Simulation summary

Task: estimate the WC result for Ca2Ga4LaSi4Y [C2/m] (remark: doubtful: it includes the strain energy of another functional's geometry).
Answer: ΔH_f -0.59 eV atom⁻¹